Calculated properties

| crystal | symmetry | method | result |
|---|---|---|---|
| CsH4K2Li | #63 | r²SCAN shifted to the HSE06 gap | onset of direct absorption at 1 per μm 4.44 eV; calculated onset above band gap 0.05 eV; onset of direct absorption at 10 per μm 4.78 eV; direct absorption at 589 nm 0.00 per μm; efficiency of an ideal solar cell 0.5 μm thick by direct absorption 0.0 % |
| CsCdCmSe3 | #63 | r²SCAN+rVV10 | mean Bader charge (Cs) 0.81 e; mean Bader charge (Cd) 0.66 e; mean Bader charge (Cm) 1.77 e; mean Bader charge (Se) -1.08 e |
| Cu4Zn3 | #148 | DFT (r2SCAN) | interband ε2 (3 eV) 8.7; interband ε2 (5 eV) 5.5 |
| Cr2Te4Zr | #12 | r²SCAN+rVV10 | shear modulus 32.6 GPa; Young's modulus 81.8 GPa; Poisson ratio 0.25; density 6.37 g/cm³; hydrostatic bulk modulus 55.4 GPa; universal anisotropy index 0.23 |
| monoclinic Y2O3 | C2/m | DFT (r2SCAN) | electron mass (at 39° from a) 0.90 m_e; electron mass (along b) 1.7 m_e; electron mass (at 39° from the normal to the ab plane) 1.7 m_e |
| I6MnRbSb | #149 | r²SCAN+U+rVV10 | electron density of states mass 2.0 m_e; effective density of conduction states at 300 K 7.3e+19 per cm³; distance to the next conduction band of its spin 0.01 eV; hole mass 9.5 m_e; hole density of states mass 11 m_e; effective density of valence states at 300 K 9.4e+20 per cm³ |
| Lu2GeI2 | R-3m | r²SCAN+rVV10 | electron mass (in the ab plane) 0.24 m_e; electron mass (along c) 9.7 m_e |
| Ir5Ru3 | #25 | DFT (r2SCAN) | interband ε2 (3 eV) 29; interband ε2 (5 eV) 8.4 |
| Ga5Ir4Ru | #123 | DFT (r2SCAN) | mean interband ε2 from 800 to 2500 nm 22 |
| O6Sr3Ta | #14 | hybrid DFT (HSE06) | calculated band gap 0.35 eV |
| PPtSb | #14 | DFT (r2SCAN) | permittivity at 633 nm (ε1) 23; permittivity at 633 nm (ε2) 23 |
| Mg2O3Zn | #164 | DFT (r2SCAN) | gap slope with pressure 41.9 meV/GPa; calculated gap slope with log volume -7.33 eV; calculated least direct gap slope with log volume -7.39 eV; hydrostatic bulk modulus 175 GPa |